Calculated properties

Calculations on C on Si's site near the interface of SiO2 on the polar faces of 4H-SiC (1.4 Å into the 4H-SiC from interface 2, the C face, (000-1), of 4H-SiC against SiO2) with DFT-HSE06 (remark: one site in one model; one charge is only metastable; this method missed its lab check) yield a +1/0 trap level above the valence band edge of 4H-SiC of -0.06 eV and a 0/-1 trap level above the valence band edge of 4H-SiC of 3.63 eV.